With r2SCAN meta-GGA, we obtain for FeNi4 [Cmmm] an average energy of a set of vacancies of 1.61 eV. With r2SCAN meta-GGA, we obtain for Mn5GeSi2 [Amm2] an average energy of a set of vacancies of 1.42 eV. Calculations on D023 ZrAl3 [I4/mmm] with r2SCAN meta-GGA yield an average energy of a set of vacancies of 1.58 eV. Calculations on HfFeAl5 [P4/mmm] with r2SCAN meta-GGA yield an average energy of a set of vacancies of 1.15 eV. Calculations on CaPd2Al3 [P6/mmm] with r2SCAN meta-GGA yield an average energy of a set of vacancies of 1.40 eV. Calculations on AgSn2Sb3 [Cc] with r2SCAN+rVV10 yield an average energy of a set of vacancies of 0.79 eV. Calculations on Ni4Au2Si7 [C2/m] with r2SCAN meta-GGA yield an average energy of a set of vacancies of 1.15 eV. With r2SCAN meta-GGA, we obtain for Y3Au4Si4 [Immm] an average energy of a set of vacancies of 1.33 eV. Calculations on Mn3Co4Al [Im-3m] with r2SCAN meta-GGA yield an average energy of a set of vacancies of 2.19 eV. Calculations on Fe3Co5 [Cmmm] with r2SCAN meta-GGA yield an average energy of a set of vacancies of 1.84 eV. Calculations on Rh2TaGa [I4/mmm] with r2SCAN meta-GGA yield an average energy of a set of vacancies of 1.36 eV. Calculations on USi2 [I41/amd] with r2SCAN meta-GGA yield an average energy of a set of vacancies of 0.94 eV.